When the reaction HfI4 → HfI3* + I* on clean TiN (100) facet (slab cell with a surface area of 1.16 nm²) is calculated with r²SCAN+rVV10, the Hf–I separation at the saddle point for the bond that breaks is 4.32 Å, the lower bound on ν_imag of the transition state is 33 cm^-1 and the zero-point correction to the TS energy referenced to the separated reactants is 0.02 eV. We ran r²SCAN+rVV10 on the reaction HfI4 → HfI3* + I* on clean (111) surface of platinum (slab cell with a surface area of 1.07 nm²) (remark: its electronic state is in doubt) and found that its Hf–I separation at the saddle point for the bond that breaks is 4.06 Å, its lower bound on ν_imag of the transition state is 29 cm^-1 and its zero-point correction to the TS energy referenced to the separated reactants is 0.01 eV.